Simulation summary

crystal & system & theory & avg. bond length (stretching bonds) [Å] \\
\hline
α-cristobalite SiO2(101) with 4.9 single silanols per nm² & band of the antisymmetric C-H stretch of CH3 bonded to N (the higher in wavenumber of 2 such; 2 modes per cell) at the reacting site before the step O-Hf(C5H5)(NMe2)(OH)* + H2O → O-Hf(C5H5)(OH)2* + HNMe2 (earlier: HfCp(NMe2)3 binds at O-H and loses NMe2 as HNMe2, then H2O replaces the grafted group's NMe2 with OH, releasing HNMe2), 1.6 nm² cell & PBEsol & 1.104 \\